DFT results

Q: What does PBEsol ΔSCF on r2SCAN+rVV10 geometries give for a C atom (in C3H9O3Si; bonded to 3 H and O; one of 3 alike) of the adsorbed product of the step O-H* + SiPh(OMe)3 → O-Si(OMe)3* + C6H6 on amorphous SiO2 with 4.1 OH per nm² (coverage 0.69 per nm²) (remark: not checked against measurements; one small patch, and a learned potential made the glass; the surface is metastable, as it has a lower form; the product may have lower forms)?
A: The core-level C 1s binding-energy shift (relative to C bonded to 3 H and O in gaseous SiPh(OMe)3) is 0.00 eV.

Q: What does DFT-r2SCAN give for an O atom (bonded to 3 Ga; 1.98 Å from the defect) at interstitial H (charge -1; as a hydroxyl; nearest metals Ga at 2.5 Å, Zn at 2.6 Å, Ga at 2.6 Å, In at 2.8 Å and Ga at 3.0 Å) in a-InGaZnO4 obtained at a quenching rate of 270 K ps⁻¹ (remark: such values missed their lab check; a learned potential made the glass; metals trap two of the electrons, and in HSE06 such forms are almost never as stable as charge +1; includes a lasting rearrangement of the glass)?
A: The ¹⁷O QCC (C_Q) is 4.63 MHz and the quadrupole asymmetry parameter η is 0.15.

Q: What does DFT-r2SCAN give for C on O's site next to Cl on O's site in β-Ga2O3 (C2/m) (in its lowest form at each charge) (remark: not checked against measurements)?
A: The defect relaxation volume in charge state -1 at EF = E_VBM is 20.3 Å3, the relaxation volume ΔV_rel of the -1 charge state, Fermi energy at the conduction band edge is 13.1 Å3, the linear strain dependence of the formation energy under in-plane biaxial tension on (001), defect charge -1, Fermi level pinned at the valence band edge is -302 meV/% and the slope of defect formation energy vs. tensile strain, uniaxial stress along [100], charge -1, Fermi level at the valence band edge is -87 meV/%.

Task: estimate the LAK on r2SCAN geometries result for an O atom (bonded to 3 In and 1 Ga at 1.93 to 2.45 Å) in amorphous oxide of In and Ga in the atomic ratio 2:1 (sample 2, generated by quenching, no defect introduced) (remark: such values missed their lab check; a learned potential made the glass).
Answer: ¹⁷O QCC (C_Q) 3.39 MHz

Q: What does r2SCAN ΔSCF on r2SCAN+rVV10 geometries give for a C atom (in C8H8O2Ru; bonded to 2 H and 2 C; one of 2 alike) of reacted tricarbonyl(1,3-cyclohexadiene)ruthenium (split into C8H8O2Ru (on Ru) and CO (on Ru)) on bare Ru(0001) (coverage 0.99 per nm²) (remark: not checked against measurements; other products may be lower; a charge-transfer final state, so the main line may lie higher)?
A: The core-level C 1s binding-energy shift (relative to C bonded to 2 H and 2 C in gaseous Ru(chd)(CO)3, after adding the adsorbate-free surface's work function) is -1.01 eV and the final-state (screening) part of the C 1s shift (relative to C bonded to 2 H and 2 C in gaseous Ru(chd)(CO)3, after adding the adsorbate-free surface's work function) is -1.69 eV.

Q: What does B2GP-PLYP-D3(BJ)//ωB97X-D3(BJ) give for the gas-phase dissociative ionization e⁻ + c-C4F7 → C4F6⁺ (SMILES FC1(F)[C]C(F)(F)C1(F)F) (rearranged) + F + 2 e⁻ (parent molecule: heptafluorocyclobutyl radical) (remark: not checked against measurements)?
A: The thermochemical reaction threshold ΔE(0 K) is 11.99 eV.

Q: What does DFT-HSE06 give for nitrogen incorporated on the oxygen sublattice in baddeleyite-type hafnium oxide (3-fold Hf-coordinated O site, mean distance 2.08 Å, total magnetic moment 0 μB for q = +3 and 1 μB for q = +2, metastable configuration for q = +2) (remark: one charge is never the lowest (negative U); a lower electronic state was found; the host also self-traps holes; such energies were too low in their lab check)?
A: The vertical optical transition energy for hole ionization at q = +3 is 5.39 eV.

Q: What does rev-vdW-DF2 give for CH3C(O)O(ads) → CH2C(O)O(ads) + H(ads) on the Mo(111) surface (remark: this method missed its lab check)?
A: The activation energy from the adsorbed reactant is 0.85 eV.

Q: What does CCSD(T)//PBE0-D3(BJ) give for the gas-phase reaction Os(PF3)5 → Os(PF3)4 + PF3?
A: The ΔH_diss(298 K) of the bond is 206.7 kJ/mol.

Q: What does DFT-PBEsol give for 9R Li (R-3m)?
A: The a_hex is 3.057 Å and the c (hexagonal axes) is 22.479 Å.

Task: estimate the rev-vdW-DF2//r2SCAN+rVV10 result for the reaction O-H* + Hf(NMe2)4 → O-Hf(NMe2)3* + HNMe2 (Hf(NMe2)4 = tetrakis(dimethylamido)hafnium) at a full inhibitor layer of acetylacetone (enol) (bound by Hacac + OH* → C5H7O2* + H2O; 2.8 per nm²) on Cu2O(100) surface bearing 5.6 bridging OH groups per nm², representing the native oxide of copper (simulation cell cross-section 1.43 nm²) (remark: not checked against measurements).
Answer: ETS relative to the separated reactants 2.01 eV, activation energy from the adsorbed state 2.52 eV, reaction energy before product desorption, relative to the separated reactants 1.26 eV and overall reaction energy, separated reactants to separated products 1.09 eV

Q: What does r2SCAN+rVV10//rev-vdW-DF2 give for CHF3(ads) → CF3(ads) + H(ads) on the Rh(111) surface (remark: not checked against measurements; the slab's lower magnetic state isn't used)?
A: The ΔrE for separately adsorbed species is -0.47 eV.

Q: What does transition-state theory on r2SCAN+rVV10 give for the reaction N-H* + RuCp2 → N-Ru(C5H5)* + CpH (RuCp2 = bis(cyclopentadienyl)ruthenium) at a full inhibitor layer of butanal (bound by butanal → C4H8O*; 0.9 per nm²) on amorphous Si3N4 with 4.3 NH2 and 4.3 NH per 100 Å² of surface (1.16 nm² supercell, gas pressure 10 Pa) (remark: not checked against measurements; its edge-sharing tetrahedra may be unusually reactive; one patch of a glass that a learned potential made; the slab has a lower form; with estimated vibrations)?
A: The log10 of the site-normalized net reaction rate in s⁻¹ at 150 °C, with competing channels neglected is -20.6, the log10 of the site-normalized net reaction rate in s⁻¹ at 250 °C, with competing channels neglected is -16.2 and the log10 of the site-normalized net reaction rate in s⁻¹ at 350 °C, with competing channels neglected is -13.6.

Task: estimate the HSE06 at r2SCAN's lattice result for C on Si's site next to Cl on C's site in 4H-SiC (P63mc) (4H polytype, charge +3, Cs symmetry, local vibrational mode: the highest of 4) (remark: may lie within the host's longitudinal optical band).
Answer: ω_harm 1037 1/cm

Q: What does DFT-r2SCAN give for a freestanding (111) thin film (t = 1.78 nm) of iridium (Fm-3m, #225) (number of atomic layers: 8, T: 300 K, transport axis: [1-21]) (remark: not checked against measurements)?
A: The conductance per unit width in the ballistic limit is 38.6 G₀/nm, the ballistic conductance per unit cross-sectional area is 1.68 ×10¹⁵ S/m², the Sharvin conductance per unit area relative to the bulk value is 0.845 and the CRTA conductivity divided by the bulk value at identical τ is 0.726.

Q: What does r2SCAN+rVV10 give for ZrO2:Ga (Pca2₁, 6.25% cation-site substitution, 1.56% of O sites vacant for charge balance) ((001) thin film under +3% epitaxial strain, equal biaxial, one Zr30Ga2O63 SQS supercell, single-domain, Cartesian 1 along the longest lattice vector of the polar cell, 3 along +P with fluorite as the zero of polarization) (remark: the polar phase is strongly distorted)?
A: The electronic (clamped-ion) part of the piezoelectric coefficient e33 is 0.49 C/m², the internal-strain contribution to the piezoelectric constant e33 is -2.63 C/m² and the frozen-ion elastic constant C33 is 394 GPa.

Task: estimate the rev-vdW-DF2 result for the reaction Ti(N(CH3)2)4* → Ti(N(CH3)2)3* + N(CH3)2* on Si-terminated C54-TiSi2(111) precovered with 17.6 Ti per nm² (cell cross-section 1.82 nm^2) (remark: this method missed its lab check on clean surfaces' barriers; the barrier may be too high, as the path starts above the reactants' lowest state; the program warned about an electronic state; the clean surface was searched harder than the layer; it binds differently on the clean surface).
Answer: ΔETS relative to the clean surface (gas-phase reference for both) -1.43 eV

Q: What does scalar-relativistic PBE0 give for a free pair of neutral boron and indium atoms (lowest-energy state found, zero impact parameter, as a function of c.m. collision energy) (remark: not checked against measurements)?
A: The distance of closest approach r0 at E = 1000 eV is 0.3953 Å and the distance of closest approach r0 at E = 3000 eV is 0.2509 Å.

Task: estimate the DFT-r2SCAN result for the bcc Ta(110) / L12 Al3Sc(111) junction (bottom-to-top order, 23:6 surface-cell match, maximum strain 1.9%, 9° twist between close-packed rows of successive crystals) (remark: an idealized interface).
Answer: vertical spacing between the top Ta plane and the bottom Al3Sc plane 2.42 Å, d_min(Ta–Al) across the lower Ta/upper Al3Sc interface 2.64 Å and d_min(Ta–Sc) across the lower Ta/upper Al3Sc interface 2.75 Å

Task: estimate the DFT-r2SCAN result for a Zn atom (bonded to 4 O; 3.60 Å from the defect) at interstitial H (charge -1; as H on metal; nearest metals Zn at 1.6 Å, Zn at 1.6 Å, In at 2.7 Å, Zn at 3.1 Å and Zn at 3.2 Å) in a-In–Ga–Zn–O with cation ratio In:Ga:Zn = 1:3:6 (remark: not checked against measurements; a learned potential made the glass; usually not the lowest form at this charge; includes a lasting rearrangement of the glass; without the cell's charged background, about 0.2 eV higher per unit of positive charge; with the core hole its sign may differ).
Answer: Zn 1s binding energy shift without final-state effects, relative to the Zn average in the defect-free film -0.43 eV and Zn 1s BE shift (initial state only, same atom, defective minus pristine) -0.57 eV

Q: What does PBE0-D3(BJ)//ωB97X-D3(BJ) give for the EI fragmentation pathway PCl + e⁻ → P⁺ + Cl + 2e⁻ (gas phase) (remark: not checked against measurements)?
A: The thermochemical reaction threshold ΔE(0 K) is 13.99 eV.

Q: What does transition-state theory on HSE06-D3(BJ)//r2SCAN+rVV10 give for the reaction O-[C4H12NSi]* + Hf(NMe2)4 → O-Hf(NMe2)3* + [C4H12NSi]NMe2 (Hf(NMe2)4 = tetrakis(dimethylamido)hafnium) at a full inhibitor layer of bis(dimethylamino)dimethylsilane (bound by SiMe2(NMe2)2 + H* → SiC4H12N* + C2H7N; 3.1 per nm²), less one molecule per cell, on OH-terminated amorphous Ta2O5 (4.7 OH nm⁻²) (1.27 nm² supercell, gas pressure 10 Pa) (remark: not checked against measurements; from a constrained structure, not a true saddle; one patch of a glass that a learned potential made; other bonds change too; the slab has a lower form; the true top may be higher; with estimated vibrations)?
A: The log10 of the rate constant from the adsorbed state in s⁻¹ at 250 °C is -8.6.

Q: What does r2SCAN + SOC give for the Sc-Pd compound Sc2Pd (Fd-3m, #227) (crystal structure from r2SCAN) (remark: it has a gap, or nearly one, in some functional, so may be no metal)?
A: The ρ₀ × λ, isotropic constant electron mean free path is 62.6 ×10⁻¹⁶ Ω m².

Q: What does optB88-vdW//rev-vdW-DF2 give for the reaction Mo(N(CH3)2)4* → Mo(N(CH3)2)3* + N(CH3)2* on Mo/N-terminated β-Mo2N(001) (remark: the same calculation in rev-vdW-DF2 missed its lab check)?
A: The activation energy from the adsorbed reactant is 0.14 eV and the apparent activation energy relative to the gas-phase reactant is -3.97 eV.